Computed values

Compound & Space group & System & Method & Remark & Result \\
\hline
Ge & Fd-3m & interstitial Au at the intrinsic stacking fault on (111), charge +1, relative to its lowest site in the bulk & r²SCAN (VASP) & not checked against measurements & E$_{seg}$ (4.6 Å from the fault midplane, coordinated by 10 Ge) 0.228 eV \\
silver & Fm$\bar{3}$m, cubic & He in an interstitial site at the intrinsic (111) stacking fault, with respect to its lowest-energy site in the bulk & RPBE on rescaled r²SCAN geometries (VASP) & not checked against measurements & E$_{seg}$ (0.0 Å from the fault midplane, coordinated by 6 Ag) -0.035 eV \\